compound; space group; case; functional; remark; result; experiment
HfO8Ta2Ti; P2/m; at 7.5 GPa; TASK; -; "density of states N(E) averaged over approximately EF ± 0.4 eV 0.230 states/eV per atom; degree of spin polarisation around EF 95.05 %; largest on-site spin moment 0.975 Bohr magnetons"; -
AgFeSe4Sn; Imma; -1% biaxial strain in the (001) plane; DFT-r2SCAN; -; "density of states N(E) averaged over approximately EF ± 0.4 eV 0.279 states/eV per atom; degree of spin polarisation around EF -37.31 %; largest on-site spin moment 1.170 Bohr magnetons"; -
NbInF3; Pm-3m; on the lattice of VInF3; DFT-r2SCAN; doubtful: a missing or small moment may come from starting with too little spin, or none; density of states N(E) averaged over approximately EF ± 0.4 eV 1.019 states/eV per atom; -
B3Cr5; I4/mcm; +1.12% shear strain between [001] and [100]; TASK; -; density of states N(E) averaged over approximately EF ± 0.4 eV 0.734 states/eV per atom; -
ReS6Se2Ta3; Imm2; -; vdW-DF-cx; -; density of states N(E) averaged over approximately EF ± 0.4 eV 0.360 states/eV per atom; -
CoRu5Sn6; C2/m; -; TM; -; "density of states N(E) averaged over approximately EF ± 0.4 eV 0.909 states/eV per atom; degree of spin polarisation around EF -26.84 %; largest on-site spin moment 1.317 Bohr magnetons"; -
GaMg2; P-62c; at 4 GPa; OFR2; -; density of states N(E) averaged over approximately EF ± 0.4 eV 0.314 states/eV per atom; -
Al8CoIrPt4; C2/m; -2.4% biaxial strain in the (010) plane; optPBE-vdW; -; density of states N(E) averaged over approximately EF ± 0.4 eV 0.192 states/eV per atom; -
O4WY; I41/a; -; DFT-PBEsol; -; density of states N(E) averaged over approximately EF ± 0.4 eV 0.593 states/eV per atom; -
C6Nb2Si3W; P3m1; -2% uniaxial strain along [1-100]; DFT-PBEsol; -; "density of states N(E) averaged over approximately EF ± 0.4 eV 0.294 states/eV per atom; total energy per atom referenced to zero strain 4.380 meV/atom; uniaxial stress σ (positive in tension) -5.931 GPa"; -
S5TaW; C2/c; at 4.5 GPa; DFT (LDA); -; density of states N(E) averaged over approximately EF ± 0.4 eV 0.528 states/eV per atom; -
GeMnSc; Pnma; -; DFT-PBEsol; not the ground state; "density of states N(E) averaged over approximately EF ± 0.4 eV 0.899 states/eV per atom; degree of spin polarisation around EF -21.71 %; G_Hill 53.24 GPa; Young's modulus (Voigt–Reuss–Hill average) 136.2 GPa; largest on-site spin moment 2.233 Bohr magnetons; ΔE relative to P-62m 32.46 meV/atom"; -
CuMgRhZr; P-42m; -; MS-PBEl; -; density of states N(E) averaged over approximately EF ± 0.4 eV 0.600 states/eV per atom; -
vanadium(IV) sulfide; R-3m; -; DFT (LDA); -; density of states N(E) averaged over approximately EF ± 0.4 eV 0.608 states/eV per atom; -
MoNbPt2Si6W; P1; P1 order with 0% unlike pairs; DFT-HSE06; doubtful: the average over energy may be far from the value at the Fermi level itself, and can even change the other way; density of states N(E) averaged over approximately EF ± 0.4 eV 0.358 states/eV per atom; -
Co3FeNi6Pd4; Pm; -; DFT-r2SCAN; -; "density of states N(E) averaged over approximately EF ± 0.4 eV 0.954 states/eV per atom; degree of spin polarisation around EF -68.94 %; largest on-site spin moment 3.194 Bohr magnetons"; -
Ag5BiO5; C2/m; +1.6% biaxial strain in the (001) plane, other dimensions held; BLYP; -; density of states N(E) averaged over approximately EF ± 0.4 eV 0.393 states/eV per atom; -
Al3InLa4Zn4; Pm; -0.75% uniaxial strain along [100]; r2SCAN+SOC; -; density of states N(E) averaged over approximately EF ± 0.4 eV 0.524 states/eV per atom; -
Hf11Ru; Immm; on the lattice of Nb11Ru; SOGGA; -; density of states N(E) averaged over approximately EF ± 0.4 eV 1.077 states/eV per atom; -
Bi4CoP4Rh3; P1; -; MVS; -; density of states N(E) averaged over approximately EF ± 0.4 eV 0.229 states/eV per atom; -
B2Mn6Si; Immm; -0.8% biaxial strain in the (100) plane; DFT-r2SCAN; -; "density of states N(E) averaged over approximately EF ± 0.4 eV 1.014 states/eV per atom; total energy per atom referenced to zero strain 2.278 meV/atom; ⟨σ∥⟩ (tension positive) -4.751 GPa"; -
HfSe8TiZr2; C2; on the lattice of HfTiZr2S8; HLE17; -; density of states N(E) averaged over approximately EF ± 0.4 eV 0.201 states/eV per atom; -
Al2C2Hf3Ta; P-3m1; P-3m1 order with 17% unlike pairs; v2-sregTM; -; density of states N(E) averaged over approximately EF ± 0.4 eV 0.309 states/eV per atom; -
WPdSi; Pnma; -; vdW-DF3-opt1; -; density of states N(E) averaged over approximately EF ± 0.4 eV 0.615 states/eV per atom; -
S6Si5; C2/m; +1.6% uniaxial strain along [100], other dimensions held; DFT-HSE06; -; density of states N(E) averaged over approximately EF ± 0.4 eV 0.238 states/eV per atom; -
Fe5Si7; I4mm; -1% biaxial strain in the (001) plane; DFT-PBEsol; -; "density of states N(E) averaged over approximately EF ± 0.4 eV 0.818 states/eV per atom; degree of spin polarisation around EF -19.28 %; largest on-site spin moment 0.438 Bohr magnetons; total energy per atom referenced to zero strain 2.104 meV/atom; ⟨σ∥⟩ (tension positive) -2.914 GPa"; -
CrHg5Ni2O8; P4/mmm; -; DFT-PBEsol; doubtful: it relaxed to a cell whose proportions differ from the given one's by over 8%; "density of states N(E) averaged over approximately EF ± 0.4 eV 0.464 states/eV per atom; degree of spin polarisation around EF -12.64 %; C11 187.9 GPa; C12 158.4 GPa; C13 117.8 GPa; C33 106.7 GPa"; -
Ag3CuBr8; R-3m; -; BLYP; -; density of states N(E) averaged over approximately EF ± 0.4 eV 1.009 states/eV per atom; -
Ag12Al5Ga; P-62m; -; GAM; -; density of states N(E) averaged over approximately EF ± 0.4 eV 0.288 states/eV per atom; -
arsenic; C2/m; -; rVV10; doubtful: it relaxed to a cell whose proportions differ from the given one's by over 8%; "density of states N(E) averaged over approximately EF ± 0.4 eV 0.141 states/eV per atom; G_Hill 23.63 GPa; Young's modulus (Voigt–Reuss–Hill average) 59.42 GPa; isotropic Poisson ratio (VRH) 0.257"; As (R-3m): Young's modulus 75.8 GPa
GaMnMo4Se8; F-43m; -; DFT (LDA); -; "density of states N(E) averaged over approximately EF ± 0.4 eV 0.488 states/eV per atom; degree of spin polarisation around EF -66.40 %; largest on-site spin moment 2.573 Bohr magnetons"; -
CoPtAl2; P1; -; HISS; -; "density of states N(E) averaged over approximately EF ± 0.4 eV 0.139 states/eV per atom; degree of spin polarisation around EF -15.19 %; largest on-site spin moment 1.706 Bohr magnetons"; -